Q: What does DFT-r2SCAN give for a Zn atom (neighbours O at 2.01, 2.04, 2.10 and 2.10 Å; H at 1.84 and 2.00 Å; nearest metal In at 2.97 Å; 1.84 Å from the defect) at an O vacancy holding two H (charge 0; as two H on metals; the missing O was bonded to 2 In, 1 Ga and 1 Zn; nearest metals Zn at 2.0 Å, Ga at 2.4 Å, In at 2.5 Å, In at 2.5 Å and Ga at 3.3 Å) in reduced-density amorphous InGaZnO4 (ρ = 4.75 g cm⁻³) (remark: such values missed their lab check; a learned potential made the glass; the sign means little, as η is near 1)?
A: The quadrupole coupling C_Q of ⁶⁷Zn is 8.5 MHz and the field-gradient asymmetry η is 0.95.

Task: estimate the DFT-r2SCAN result for a Zn atom (bonded to 4 O; 3.00 Å from the defect) at an O vacancy holding one H (charge +1; as H on metal; the missing O was bonded to 2 In and 2 Zn; nearest metals Zn at 1.8 Å, In at 2.2 Å, In at 2.4 Å, Zn at 2.6 Å and Zn at 3.0 Å) in In-Zn-O in the amorphous phase (In:Zn at. ratio 1:3) (remark: such values missed their lab check; a learned potential made the glass).
Answer: quadrupole coupling C_Q of ⁶⁷Zn 23.1 MHz and field-gradient asymmetry η 0.71

Task: estimate the DFT-r2SCAN result for a Zn atom (bonded to 5 O; 3.31 Å from the defect) at interstitial H (charge -1; as a hydroxyl; nearest metals Zn at 2.3 Å, In at 2.6 Å, Ga at 2.7 Å, In at 2.8 Å and Ga at 2.8 Å) in amorphous indium gallium zinc oxide with an atomic ratio of In:Ga:Zn = 1:1:4 (remark: such values missed their lab check; a learned potential made the glass; it may ionize in a larger cell; metals trap two of the electrons, and in HSE06 such forms are almost never as stable as charge +1).
Answer: quadrupole coupling C_Q of ⁶⁷Zn -17.0 MHz and field-gradient asymmetry η 0.13